Computed values

According to r²SCAN, the N(S)–Cl(S) pair in 2H-WS₂ (2H polytype, at the measured lattice, charge 0, C3v symmetry, atom: the defect's N, with 3 W as neighbours) has an ω_E (stiffest axis, all other atoms clamped) of 620 cm⁻¹, a single-atom vibrational frequency along the axis of intermediate stiffness with all other atoms frozen of 614 cm⁻¹ and a ν̃_E (softest axis, all other atoms fixed) of 558 cm⁻¹.
At the LAK with a full core hole on r2SCAN geometries level, an O atom (neighbours Zn at 1.92 Å (which has 4 O), In at 2.09 Å (4 O), In at 2.45 Å (6 O), In at 2.48 Å (5 O); 2.73 Å from the defect) at an O vacancy (charge +2; the missing O was bonded to 2 In and 1 Zn; nearest metals In at 2.2 Å, Zn at 2.3 Å, In at 2.4 Å, Ga at 3.2 Å and In at 3.5 Å) in amorphous InGaZnO4 of low density (4.75 g/cm³) (1 eV broadening, energy scale calibrated to ZnO's measured peak) (remark: not checked against measurements; a learned potential made the glass; includes a lasting rearrangement of the glass) shows an O K-edge absorption cross section at the 1st of 4 peaks of 0.38 Mb, an O K-edge XAS peak cross-section (peak 2 of 4) of 0.91 Mb, a maximum cross-section of the 3rd of 4 peaks in the O K-edge absorption spectrum of 0.68 Mb and a cross section at the 4th of 4 maxima in the O K-edge XANES of 0.41 Mb.
According to r2SCAN+rVV10, the band of the wag of NH2 bonded to two Si (one mode per cell) at the reacting site before the step N-MoF5* + N2H4 → N-MoF4(NHNH2)* + HF (earlier: MoF6 binds at N-H and loses F as HF; one surface proton had also moved) on β-Si₃N₄(0001) with NH₂ and NH coverages of 6.0 and 6.0 nm⁻² (cell area 1.5 nm²) (remark: such values missed their lab check in r2SCAN+rVV10) has a harm. freq. of 1259 cm⁻¹ and a harmonic frequency with H replaced by D of 972 cm⁻¹.
At the LC-ωPBE-D3(BJ)/SMD//B3LYP-D4 level, the OH⁻-induced splitting of the Si–N bond of the water-solvated silicon nitride cluster Si(NHSiH₃)₂(NH₂)-NHSiH₃ (associative attack at 1 molar etchant, with 3 more water molecules included explicitly) (remark: this method missed its lab check; in ωB97M-V/SMD it lies below a neighboring minimum, so is no barrier from that side) shows a relative Gibbs energy of TS3 (Si-N scission, 25 °C, separated reactants = 0) of 57.5 kJ/mol.
At the r²SCAN level, a peroxide defect formed by hole self-trapping (charge state +2) in amorphous In-Ga-Zn-O (In:Ga:Zn = 1:3:6) (charge +2, as a peroxide ion, with O bonded to Zn at 1.94 Å, Zn at 1.96 Å, Zn at 2.22 Å, and O bonded to Zn at 1.94 Å, In at 2.43 Å) (remark: a learned potential made the glass; the holes would rather be in the valence band) shows a length of the O-O bond of 1.523 angstrom, a highest local vibrational mode frequency of the defect (harmonic, frozen host) of 792 cm⁻¹ and an average Bader charge of those O atoms of -0.70 e.
At the scalar-relativistic Hartree-Fock level, the isolated neutral Sn–Sb diatomic system (lowest-energy state found, with respect to the isolated atoms) (remark: not checked against measurements) shows an interatomic potential energy U(r) at r = 0.8 Å of 740.0 eV, an interatomic potential energy U(r) at r = 0.9 Å of 476.4 eV, an interatomic potential energy U(r) at r = 1 Å of 303.1 eV, an interatomic potential energy U(r) at r = 1.1 Å of 193.3 eV, an interatomic potential energy U(r) at r = 1.2 Å of 124.7 eV and an interatomic potential energy U(r) at r = 1.3 Å of 81.77 eV.
At the DD-RSH-CAM level, the Si(O) defect in monoclinic ZrO₂ (Wyckoff position 4e, coordinated by 3 Zr and 1 O at an average distance of 2.21 Å) shows a maximum stable charge state, q_max of 6 e and a q_min (lowest stable charge state) of -4 e.
According to r2SCAN ΔSCF on HSE06 geometries, an O atom (bonded to 2 Al at 1.77 to 1.94 Å, 1 Zr at 2.13 Å and 1 Hf at 2.33 Å; 0.1 Å into the amorphous Al2O3 from the interface) in a stack of orthorhombic Hf0.5Zr0.5O2(100) on amorphous Al2O3 (remark: atoms' shifts narrowly missed their lab check; one small model of the interface; the alloy is an ordered stand-in; includes this model's interface dipole) has an O 1s core-level shift (CLS) from the average BE inside the orthorhombic Hf₀.₅Zr₀.₅O₂ layer of 0.28 eV.
At the PW6B95-D3(BJ)//ωB97X-D3(BJ) level, the ligand-exchange reaction MoOCl₃ + SiH₃N(CH₃)₂ → MoO(N(CH₃)₂)Cl₂ + SiH₃Cl in the gas phase (remark: not checked against measurements) shows an enthalpy change from reactants to products at 298 K of -43.9 kJ/mol.
At the rev-vdW-DF2//r2SCAN+rVV10 level, Mo(NMe2)4 adsorbed on Si(100)-(2×1), with one OH and one H on each dimer, and every OH on the same side of the row (molecular adsorbate, areal density 0.85 nm⁻²) (remark: not checked against measurements; the gap nearly closes, so it's sensitive to the cell and method) shows an adsorption energy (negative if bound) of -0.84 eV.
According to HSE06+D3(BJ), interstitial H near the interface of h-BN on monolayer MoS2 (3.6 Å into the h-BN from interface 2, bonded to 1 N at charge +1, bonded to 2 B at charge -1) (remark: one site in one model; one charge is only metastable; includes a wider rearrangement of the stack; not converged with the cell's size; this method missed its lab check; includes rebonding) has a configuration-coordinate difference ΔQ between the +1 and -1 charge states of 127.9 amu^½ Å.
At the ωB97M-V/SMD//B3LYP-D4 level, aqueous SiH(SiH3)2-GeH3 (before any attack on the bond shown by the dash) shows a Wiberg bond index (WBI) for the Si-Ge bond to the departing group of 0.99, a partial charge on the central Si from IAO population analysis of 0.04 e, a leaving-germanium IAO charge of 0.25 e, a HOMO eigenvalue of -9.611 eV and a LUMO level (possibly a diffuse orbital) of 1.115 eV.
According to RPBE on rescaled r2SCAN geometries, F bound to the N vacancy in Hf1 N1 (Fm3̄m, #225) (F neighboring 6 Hf, incl. N vacancy formation, μ_F from HF with H₂ as product, μ_N from pure N) (remark: not checked against measurements) has a solution energy without ZPE correction of 3.68 eV and a solution energy E_sol with r²SCAN ZPE of 3.60 eV.
At the ωB97M-V/SMD//B3LYP-D4 with no outer waters level, aqueous [Al(CH4N2O)(H2O)5]³⁺ (octahedral, singlet, ligand bound by 1 carbonyl O; ligand, in any protonation state: urea) shows a Wiberg bond order from Al to the ligand's carbonyl O of 0.46, a WBI_min(Al–OH2) of 0.35 and a largest Wiberg index between aluminum and any aqua ligand of 0.38.
At the BEEF-vdW on rev-vdW-DF2 geometries level, an ordered monolayer of the thiol C12H23F3S (R-SH → RS* + ½ H2, R = 12,12,12-trifluorododecyl) on bare Cu(111) surface (3.04 molecules/nm², 1 per cell) (remark: not checked against measurements; without the metal adatoms that real thiolates bind) shows a reaction energy per molecule relative to the uncoated surface and gas-phase molecules (negative = favorable) of -1.48 eV.
At the r²SCAN level, P trapped at a vacancy in W (Im-3m) (P next to 14 W) (remark: not checked against measurements) shows an interstitial P–vacancy binding energy without zero-point correction (positive = attractive) of 7.93 eV and an interstitial P–vacancy binding energy including zero-point energy (positive = attractive) of 8.00 eV.